First-principles data

SrCu3Ga (#107)
functional: PBEsol
DOS within ~0.2 eV of E_F: 0.447 states/eV per atom

L12 titanium trialuminide, +1% uniaxial strain along [110], other dimensions held
functional: vdW-DF3-opt1
DOS within ~0.2 eV of E_F: 0.593 states/eV per atom
average v_F: 5.151 10⁵ m/s
ΔE vs. the undeformed cell: 1.001 meV per atom
uniaxial stress (tension positive): 2.016 GPa

Ta2PtPd (#38)
functional: WC
DOS within ~0.2 eV of E_F: 1.023 states/eV per atom
average v_F: 3.256 10⁵ m/s

Ru2Pt3 (#166), +2.4% biaxial strain in the (0001) plane
functional: LDA
DOS within ~0.2 eV of E_F: 1.176 states/eV per atom

Rb3AgTe (#176), on the lattice of Cs3AgTe
functional: optB88-vdW
remark: doubtful
DOS within ~0.2 eV of E_F: 0.416 states/eV per atom

TiReSSe3 (P3m1)
functional: LDA (VWN)
DOS within ~0.2 eV of E_F: 0.824 states/eV per atom
highest spin moment of any atom: 0.000 Bohr magnetons

SnCo3Ge2 (#191)
functional: MS0
DOS within ~0.2 eV of E_F: 0.315 states/eV per atom

ZrMo2AlN4 (#156)
functional: HISS+SOC
DOS within ~0.2 eV of E_F: 0.253 states/eV per atom